compound, system, method, remark, result
hydroxylated alpha-Al2O3 (0001) carrying 15.3 × 10¹⁴ bridging OH/cm², "band of the C-H stretch of CH bonded to two C (the lower in wavenumber of 2 such; 2 modes per cell) at the reacting site after the step O-H* + Hf(MeCp)2Me(OMe) → O-Hf(MeCp)2(OMe)* + CH4, in-plane cell area of 1.4 nm²", PBEsol, the product may have lower forms, average interatomic distance in the bonds that stretch 1.094 angstrom
hydroxylated (101) face of α-cristobalite SiO2 with 4.9 OH nm⁻² present as single silanols, "band of the O-H stretch of weakly hydrogen-bonded OH bonded to Si (the higher in wavenumber of 2 such; one mode per cell) at the reacting site before the step O-MoCl4* + H2O → O-MoCl3(OH)* + HCl (earlier: MoCl5 binds at O-H and loses Cl as HCl), in-plane cell area of 1.6 nm²", PBEsol, -, average interatomic distance in the bonds that stretch 0.985 angstrom
"Si(100)-(2×1), with one H on each dimer atom", "band of the Si-B stretch of B bonded to two Cl and Si (mixed with the symmetric B-Cl stretch of Cl bonded to B; one mode per cell) at the reacting site after the step Si-H* + BCl3 → Si-BCl2* + HCl, 1.2 nm² cell", PBEsol, the product may have lower forms, average interatomic distance in the bonds that stretch 2.006 angstrom
Ge(100)-(2×1)-H phase with all dimers doubly occupied as H–Ge–Ge–H, "band of the Ge-H stretch of GeH bonded to three Ge (one mode per cell) at the reacting site before the step Ge-H* + SiMe3(NMe2) → Ge-SiMe3* + HNMe2, in-plane cell area of 1.3 nm²", r²SCAN+rVV10, -, average interatomic distance in the bonds that stretch 1.541 angstrom; bond-parallel Cartesian force constant k∥ between the two bonded atoms 15.0 eV/Å²
AlN(10-10) passivated with one NH2 group on every outermost Al and one H atom on every outermost N, "band of the N-H stretch of hydrogen-bonded NH2 bonded to Al (one mode per cell) at the reacting site after the step N-H* + SiMe3(NMe2) → N-SiMe3* + HNMe2, in-plane cell area of 0.9 nm²", r²SCAN+rVV10, the product may have lower forms, average interatomic distance in the bonds that stretch 1.017 angstrom; bond-parallel Cartesian force constant k∥ between the two bonded atoms 39.6 eV/Å²; length of the H···N hydrogen bond 2.18 angstrom
β-Si3N4(0001) with 6.0 NH2/nm² and 6.0 NH/nm², "band of the N-H stretch of weakly hydrogen-bonded NH bonded to two Si (one mode per cell) at the reacting site before the step N-H* + SiMe3Cl → N-SiMe2Cl* + CH4, in-plane cell area of 1.5 nm²", PBEsol, -, average interatomic distance in the bonds that stretch 1.040 angstrom
"OH-covered monoclinic HfO2(-111) (2.3 terminal OH nm⁻², 2.3 bridging OH nm⁻²)", "band of the symmetric Si-C stretch of CH3 bonded to Si (one mode per cell) at the reacting site after the step O-H* + SiMe3Cl → O-SiMe3* + HCl, in-plane cell area of 1.3 nm²", PBEsol, the product may have lower forms, average interatomic distance in the bonds that stretch 1.876 angstrom
otherwise H-covered 3C-SiC(001)-2×1, "band of the Si-C stretch of CH bonded to C and Si (mixed with the motion of the slab's own bonds; 2 modes per cell) at the reacting site after the step C2H2(g) → C2H2* (at the two atoms of one dimer (bare Si and bare Si)), in-plane cell area of 1.5 nm²", rev-vdW-DF2, the product may have lower forms, average interatomic distance in the bonds that stretch 1.911 angstrom
"hydroxylated bixbyite In2O3(111), with 3.4 bridging OH per nm²", "band of the symmetric Hf-Cl stretch of Cl bonded to Hf (one mode per cell) at the reacting site after the step O-H* + HfCl4 → O-HfCl3* + HCl, 1.8 nm² cell", r²SCAN+rVV10, the product may have lower forms, average interatomic distance in the bonds that stretch 2.401 angstrom; bond-parallel Cartesian force constant k∥ between the two bonded atoms 10.0 eV/Å²
a-InGaZnO4 with 6.9 surface OH sites per nm², "band of the Ga-O stretch of OH bonded to Ga (the higher in wavenumber of 2 such; one mode per cell), in-plane cell area of 1.2 nm²", rev-vdW-DF2, "one small patch, and a learned potential made the glass", average interatomic distance in the bonds that stretch 1.807 angstrom